First-principles data

[LDA] hexagonal LaNiGa (11-20) (P6_3/mmc, #194), 8.5-Å-thick slab (remark: doubtful: it includes the strain energy of another functional's geometry): γ_surf = 1.32 J/m^2
[PBEsol] cubic YPdAuIn (110) (F-43m, #216), 9.6-Å-thick slab: γ_surf = 1.12 J/m^2
[r²SCAN+D3(BJ)-ATM+SOC] tetragonal Y5Bi4Se (100) (I4/m, #87), 19.4-Å-thick slab (remark: doubtful): mean density of states in a window of roughly ±0.2 eV centred on E_F = 0.320 states/eV per atom
[PET-OMat-S (machine-learned potential)] SrMgPd5P2 (P4/mmm), neutral Mg-on-P antisite, 36-atom cell, from the pure elements: defect formation energy = 1.19 eV
[r2SCAN] CaAg2Zn9 (C2/m): lattice parameter a = 8.925 Å, lattice parameter b = 5.153 Å, c-axis length = 8.785 Å
[r²SCAN+rVV10] monoclinic Pb6Cd2SeTe7 (Pm, #6), neutral V_{Pb} center (site 1 of 6), 32-atom supercell, referenced to the pure elements: defect formation energy = 2.00 eV
[r²SCAN+D4] orthorhombic Cs2Li3GaO4 (Ibam, #72), neutral V_{Li} center (site 1 of 2), 40-atom supercell, referenced to the pure elements: defect formation energy = 4.34 eV
[HSE06] hexagonal ZrPd2Sb (P6_3/mmc, #194): mean density of states in a window of roughly ±0.4 eV centred on E_F = 0.431 states/eV per atom
[MACE-MPA-0 (machine-learned potential)] tetragonal ScTi2Ga4 (I4/mmm, #139), neutral V_{Ga} center, 28-atom supercell, referenced to the pure elements: defect formation energy = 2.07 eV
[BEEF-vdW] tetragonal FrCdP (100) (P4/nmm, #129), 9.0-Å-thick slab: γ_surf = 0.36 J/m^2
[LDA] hexagonal Ti3IrRhIn3 (P-6, #174): mean density of states in a window of roughly ±0.4 eV centred on E_F = 0.650 states/eV per atom
[LDA] monoclinic Ni2Al9 (P2_1/c, #14), neutral V_{Al} center (site 5 of 5), 44-atom supercell, Al-rich conditions (remark: doubtful: it includes the strain energy of another functional's geometry): defect formation energy = 1.23 eV
[PET-OMat-S (machine-learned potential)] monoclinic Mn3Co2 (C2/c, #15): ΔH_f = -0.02 eV/atom
[HSE12] CaB2C2 (I4/mcm), (100) surface, 8.0 Å film: EA = 3.00 eV
[r2SCAN] tetragonal CaPd2Zn2 (100) (I4/mmm, #139), 6.1-Å-thick slab: workfunction = 3.85 eV
[r2SCAN] Li2Mg3CdSc2Te8 (C2) (remark: doubtful: it includes the strain energy of another functional's geometry): ΔH_f = -1.07 eV/atom
[PBEsol+DMFT] monoclinic copper germanate (CuGeO3) (C2/m, #12) (remark: not the ground state): maximum long-time d-shell magnetic moment in the paramagnetic phase = 0.872 μB, maximum equal-time d-shell moment = 0.947 μB
[r2SCAN] orthorhombic Ag2SiSe3 (100) (Cmc2_1, #36), 12.0-Å-thick slab: γ_surf = 0.12 J/m^2
[r2SCAN] cubic CaZnSn (F-43m, #216): theoretical energy band gap = 0.00 eV
[r2SCAN] tetragonal LaZrPd6 (P4/mmm, #123), neutral Pd_{Zr} center, cell size N_atoms = 32: mean density of states in a window of roughly ±0.4 eV centred on E_F = 0.402 states/eV per atom
[LDA] CsRbAg2HfSe4 (P2), Bi substituting for Hf, 1 in 4 (remark: doubtful: it includes the strain energy of another functional's geometry): ΔE_sub = 4.99 eV
[PBEsol] tetragonal FePt2Ni (P4mm, #99), neutral V_{Fe} center, cell size N_atoms = 32: mean density of states in a window of roughly ±0.4 eV centred on E_F = 1.195 states/eV per atom, spin polarization around the Fermi energy = -26.62 %, total magnetization of the cell = 28.59 μB, highest spin moment of any atom = 2.923 μB
[HSE06] tetragonal Ti3TaIn2 (110) (P4/mmm, #123), 4.6-Å-thick slab: workfunction = 4.26 eV
[SevenNet-0 (machine-learned potential)] rhombohedral BaReF6 (11-20) (R-3m, #166), 3.7-Å-thick slab: γ_surf = 0.19 J/m^2